{"compound": "oxidation of the Si–H bond in SiH(OH)₂-H by H₂O₂ in aqueous solution", "system": "concerted oxidation with 3 additional explicit waters, etchant concentration 1 mol L⁻¹", "method": "ωB97M-V/SMD//B3LYP-D4", "remark": "this method missed its lab check; the change with temperature is unreliable", "Gibbs energy barrier at 80 °C (largest rise from the reactants or any minimum reached first) [kJ/mol]": 124.7, "log10 of the Eyring rate per bond in s⁻¹ (80 °C, 1 mol/L of etchant)": -5.6}
{"compound": "reaction of H₃O⁺(aq) with the SiO₂ model cluster Si(OH)₃-OSiH₃ that hydrolyzes the Si–O bond", "system": "4 added explicit waters, c(etchant) = 1 mol/L, along the associative path", "method": "ωB97M-V/SMD//B3LYP-D4", "remark": "this method missed its lab check; the change with temperature is unreliable; probably too high, as the hydronium must stay beside the bond", "Gibbs energy barrier at 80 °C (largest rise from the reactants or any minimum reached first) [kJ/mol]": 95.2, "log10 of the Eyring rate per bond in s⁻¹ (80 °C, 1 mol/L of etchant)": -1.2, "Gibbs energy barrier at 160 °C (largest rise from the reactants or any minimum reached first) [kJ/mol]": 112.6, "log10 of the Eyring rate per bond in s⁻¹ (160 °C, 1 mol/L of etchant)": -0.6}